Crystal, Space group, Theory, Result
Zr15N16, "P-1, no. 2", DFT (r2SCAN), elastic constant C44 141 GPa; elastic constant C55 167 GPa; elastic constant C66 162 GPa; elastic constant C14 -10.5 GPa; elastic constant C15 23.6 GPa; elastic constant C16 -20.7 GPa
LaScPt2Zn2, "P-3m1, no. 164", DFT (r2SCAN), elastic constant C11 163 GPa; elastic constant C12 129 GPa; elastic constant C13 71.2 GPa; elastic constant C33 110 GPa; elastic constant C44 16.1 GPa; elastic constant C14 -0.3 GPa
Sc2Zr2CBi2, "I4/mmm, no. 139", DFT (r2SCAN), elastic constant C11 164 GPa; elastic constant C12 46.0 GPa; elastic constant C13 38.4 GPa; elastic constant C33 164 GPa; elastic constant C44 21.6 GPa; elastic constant C66 21.3 GPa
C12H16F6N2O4V2, "P-1, no. 2", r2SCAN+rVV10, elastic constant C11 80.2 GPa; elastic constant C12 11.9 GPa; elastic constant C13 34.8 GPa; elastic constant C22 41.6 GPa; elastic constant C23 14.3 GPa; elastic constant C33 87.8 GPa